DFT results

## rhombohedral double perovskite Ba₂BiTaO₆
MACE-MPA-0 (machine-learned potential) results
volume per atom: 16.3 Å³/atom

## hexagonal magnesium boride (MgB) [#194]
DFT (PBEsol) results
formation energy: 0.26 eV atom⁻¹

## trigonal Zr₃S₂Se₄ [#164]
RPBE results
remark: doubtful: it includes the strain energy of another functional's geometry
formation energy: -1.32 eV atom⁻¹

## wurtzite GaP [#186]
RPBE results
harmonic average of the effective mass of holes over crystal directions: 0.245 m_e
expt.: GaP (zincblende, F-43m): hole mass = 0.5 m_e (300 K)